{"compound": "ferroelectric o-phase (Pca21) HfO2 (001) layer between two grounded O-terminated IrO2 (100) contacts", "system": "8 cation planes thick, rutile IrO2 strained to fit the film, abrupt single-domain model, polarization counted from cubic fluorite, polarized from bottom to top, with one O moved from the film's outermost layer into the electrode at the bottom interface, one per 79 Å², neutral cell", "method": "r2SCAN+rVV10", "remark": "not checked against measurements; the electrode is strained by up to 5.1%; the film became distorted at an interface", "distance from the vacancy to the nearest O atom after relaxation [angstrom]": 1.90, "distance from the vacancy to the nearest Hf atom after relaxation [angstrom]": 2.09, "distance from the moved O to the nearest O (after relaxation) [Å]": 1.43, "relaxed d_min(O–Ir) for the moved O [angstrom]": 1.90}